Compound & Symmetry & Case & Theory & Result \\
\hline
gallium monophosphide & R-3m & (0001) biaxial strain, ε = +0.75% & GFN1-xTB (tight binding) & total energy per atom referenced to zero strain 0.903 meV per atom; mean in-plane stress (negative in compression) 0.808 GPa \\
ordered Ga0.75Al0.25P0.75As0.25 & Cm & -3% uniaxial deformation along [010] & MACE-MPA-0 (machine-learned potential) & total energy per atom referenced to zero strain 7.128 meV per atom; uniaxial tensile stress (negative in compression) -3.541 GPa \\
ordered Cd0.875Hg0.125S & Cm & (010) biaxial strain, ε = -1% & PBEsol & total energy per atom referenced to zero strain 1.394 meV per atom; mean in-plane stress (negative in compression) -0.763 GPa \\
cadmium dichloride & R-3m & ε = +1.5% along [1-100], all other strain components zero & PET-OMat-S+D3(BJ) (machine-learned potential) & total energy per atom referenced to zero strain 0.890 meV per atom; uniaxial tensile stress (negative in compression) 0.751 GPa \\